[r2SCAN+U+rVV10] Cs3Mo2Br9 (space group P6_3/mmc): maximum local magnetic moment = 2.23 μ_B, magnetization = 0.00 T, energy advantage of parallel spin alignment over the best alternative arrangement = -36 meV per magnetic atom
[r2SCAN+U] Bi2FeGaO6 (space group R3): maximum local magnetic moment = 3.93 μ_B, magnetization = 0.00 T, energy advantage of parallel spin alignment over the best alternative arrangement = -17 meV per magnetic atom
[Boltzmann equation in the hybrid HSE06] Mg2InSbN4 (space group Pmn21): relative coherence contribution to the lattice thermal conductivity at room temperature (BTE, HSE06) = 0.22 %, lattice thermal conductivity anisotropy ratio κ_max/κ_min at room temperature (BTE, HSE06) = 1.60, smallest eigenvalue of the HSE06 κ_l tensor at room temperature = 39.13 W m⁻¹ K⁻¹, average phonon broadening relative to mode frequency at room temperature from the BTE with the HSE06 hybrid functional = 0.42 %, average lattice thermal conductivity at room temperature from the Boltzmann transport equation (HSE06) = 50.53 W m⁻¹ K⁻¹
[r2SCAN+DMFT at 600 K with a fixed double counting] Sc2Mn3Fe (space group Cmcm): DMFT luminous transmittance of a 10 nm thick metallic film = 21 %, E_g from paramagnetic DMFT optics = 0.0 eV, optical spectral weight ratio SW_DMFT/SW_band (0.5 eV cutoff) = 89 %, DMFT absorption coefficient at 5000 nm = 26.2 per μm, 5000 nm optical reflectivity within DMFT = 83 %, flat-surface solar absorptivity calculated by DMFT = 35.8 %
[r2SCAN+rVV10] BiClF2 (space group P2_1/m): formation energy from the elements = -2.18 eV atom⁻¹
[Boltzmann equation in the hybrid HSE06] wurtz-stannite Li2CdGeO4: relative coherence contribution to the lattice thermal conductivity at room temperature (BTE, HSE06) = 4.49 %, lattice thermal conductivity anisotropy ratio κ_max/κ_min at room temperature (BTE, HSE06) = 2.29, phonon thermal conductivity κ_ph in the direction where it is lowest, from the Boltzmann equation with HSE06 at room temperature = 3.89 W m⁻¹ K⁻¹, average phonon broadening relative to mode frequency at room temperature from the BTE with the HSE06 hybrid functional = 1.93 %, κ_l,avg (HSE06, T = 300 K) = 6.3 W m⁻¹ K⁻¹
[G₀W₀@r2SCAN] Hf2GaN (space group P6_3/mmc): τ_e at 2 eV (G₀W₀) = 8.6 fs, electron inelastic mean free path λ at 2 eV in the G0W0 approximation = 4.0 nm, electron inelastic mean free path λ at 5 eV in the G0W0 approximation = 0.8 nm, G0W0 quasiparticle lifetime of holes 2 eV below the Fermi level = 9.3 fs, hole IMFP at 2 eV (G0W0) = 2.8 nm
[r2SCANh] Ba(IO3)2 (space group C2/c): computed E_gap = 4.96 eV